First-principles data

HSE06+D3(BJ) predicts that a sheet of TaTe2 [P-6m2] (1 layer) has a density of states within about 0.2 eV of the Fermi level of 0.739 states/eV per atom.
HSE06 gives the (110) surface of Si2CGe [Fmm2] (4.9 Å film) an electron affinity of 4.54 eV.